Calculated properties

When trigonal CoNb$_2$Ni$_2$Si$_4$ (P3m1, No. 156) is calculated with r²SCAN, the electronic DOS in a window of about ±0.2 eV centered on the Fermi energy is 0.530 states/eV per atom.

When tetragonal AuLa$_3$N$_3$ (P4/mmm, No. 123) (+0.75% uniaxial deformation along [100]) is calculated with r²SCAN, the electronic DOS in a window of about ±0.2 eV centered on the Fermi energy is 0.255 states/eV per atom, the strain-induced change in total energy is 0.499 meV per atom and the stress along the uniaxial loading direction (positive for tension) is 1.175 GPa.

We ran PBEsol on orthorhombic AgMo (Pmma, No. 51) (in the unit cell of MoPt) and found that its electronic DOS in a window of about ±0.2 eV centered on the Fermi energy is 0.718 states/eV per atom and its ⟨v$_F$⟩ is 4.462 10⁵ m/s.

We ran TM on In2GaAs3 (I4/mmm) and found that its electronic DOS in a window of about ±0.2 eV centered on the Fermi energy is 0.539 states/eV per atom.

We ran r²SCAN on orthorhombic FePdPt$_2$ (Pmmm, No. 47) (in the unit cell of FePt$_2$Ni) and found that its electronic DOS in a window of about ±0.2 eV centered on the Fermi energy is 0.648 states/eV per atom, its ⟨v$_F$⟩ is 4.645 10⁵ m/s, its spin polarisation in the vicinity of the Fermi level is -17.53 %, its maximum local spin moment is 3.368 μ_B and its orbital magnetic moment of the most magnetic element is 0.071 μ_B.

When Zn2Hg2S3Te (Pmmm) is calculated with PBEsol, the electronic DOS in a window of about ±0.2 eV centered on the Fermi energy is 0.296 states/eV per atom.

When trigonal Pt$_2$SSe$_5$V (P3m1, No. 156) (in the unit cell of TaPt$_2$SSe$_5$) is calculated with HSE06, the electronic DOS in a window of about ±0.2 eV centered on the Fermi energy is 0.224 states/eV per atom, the spin polarisation in the vicinity of the Fermi level is 28.42 % and the maximum local spin moment is 1.880 μ_B.

We ran rev-vdW-DF2 on monoclinic hafnium triselenide (HfSe$_3$) (P2$_1$/m, No. 11) and found that its electronic DOS in a window of about ±0.2 eV centered on the Fermi energy is 0.118 states/eV per atom.

We ran HSE12s on tetragonal ordered Au$_3$In$_{0.5}$Al$_{0.5}$ (P4/mmm, No. 123) (in the unit cell of Pt$_6$InAl) and found that its electronic DOS in a window of about ±0.2 eV centered on the Fermi energy is 0.293 states/eV per atom.

When UFeGa5 (P4/mmm) is calculated with AM05, the electronic DOS in a window of about ±0.2 eV centered on the Fermi energy is 0.902 states/eV per atom, the spin polarisation in the vicinity of the Fermi level is 1.43 % and the maximum local spin moment is 1.189 μ_B.

We ran PBEsol+U on hexagonal AsAuHf$_4$O$_2$ (P-6m2, No. 187) and found that its electronic DOS in a window of about ±0.2 eV centered on the Fermi energy is 0.473 states/eV per atom.

We ran LDA on MgIn2GeN4 (Pmm2) and found that its electronic DOS in a window of about ±0.2 eV centered on the Fermi energy is 0.053 states/eV per atom.